Simulation summary

With GGA-PBEsol, we obtain for Ir on Rh's site at the 1/2⟨110⟩ 60° dislocation in Rh (space group Fm-3m) (Burgers vector 1/2⟨110⟩, line along ⟨110⟩, glide plane (111), one defect per 8.0 Å of line) a nearest-neighbor distance of Ir at the dislocation core of 2.64 Å, a Löwdin atomic charge of Ir at the dislocation core of 0.24 e, a separation between the most favourable binding site and the centre of the dislocation core of 5.0 Å and a percentage excess in Voronoi volume at its preferred site in the pristine core of 4.4 %. Calculations on interstitially incorporated Ir in amorphous Si3N4 (charge state +1, averaged over the lowest-energy site in each cell) with r²SCAN (remark: this method missed its lab check; a learned potential made the glass; the guest binds to a flaw of the glass in some cells) yield a distance between Ir and the closest atom of 2.03 Å. With GGA-PBEsol, we obtain for substitutional Ir (W site) at the 1/2⟨111⟩ dislocation of edge character in wolfram (space group No. 229) (b = 1/2⟨111⟩, line direction ⟨112⟩, slip plane (110), defect spacing of 7.7 Å along the line) a shortest interatomic distance to Ir in the bulk crystal of 2.76 Å and a Löwdin atomic charge on Ir (bulk) of 0.30 e. Calculations on an extra Ir atom in amorphous HfSiO4 (charge +2, mean over cells' lowest sites) with r²SCAN (remark: this method missed its lab check; a learned potential made the glass) yield a distance between Ir and the closest atom of 2.03 Å.